## Pd5PtAg2 [Immm]
DFT-r2SCAN results
density of states within about 0.4 eV of the Fermi level: 0.969 states/eV per atom
highest zone-centre vibration of the computed cell: 221.8 cm⁻¹
energy of mixing from Pd3Ag and Pt3Ag in the Cmmm structure: -17.43 meV/atom

## HfNbTa₂Ge₂ [Cmcm, #63], pressurized to 2.5 GPa
r²SCAN+SOC results
density of states within about 0.4 eV of the Fermi level: 0.397 states/eV per atom

## CrNiSe2 [P-31m], on the lattice of TiCrSe2
BLYP results
remark: doubtful
density of states within about 0.4 eV of the Fermi level: 0.607 states/eV per atom
spin polarisation near the Fermi level: 26.94 %
largest spin moment on one atom: 3.484 μB

## LaPtIn₃ [Fmm2, #42]
HSEsol results
density of states within about 0.4 eV of the Fermi level: 0.401 states/eV per atom

## CdPbS₂ [P4/mmm, #123]
DFT-HSE06 results
density of states within about 0.4 eV of the Fermi level: 0.079 states/eV per atom
highest zone-centre vibration of the computed cell: 171.3 cm⁻¹
energy of mixing from PbS and CdS in the Fm-3m structure: 83.50 meV/atom

## V2Pd8NiRu [C2/m]
DFT-HSE06 results
density of states within about 0.4 eV of the Fermi level: 0.694 states/eV per atom

## Au₃Co₂NiO₆ [C2/m, #12]
DFT (LDA) results
remark: not the ground state
density of states within about 0.4 eV of the Fermi level: 0.461 states/eV per atom
spin polarisation near the Fermi level: 21.80 %
largest spin moment on one atom: 0.691 μB

## Ca3MnCuO5 [Imm2]
MS1 results
density of states within about 0.4 eV of the Fermi level: 0.077 states/eV per atom
spin polarisation near the Fermi level: -87.21 %
largest spin moment on one atom: 3.094 μB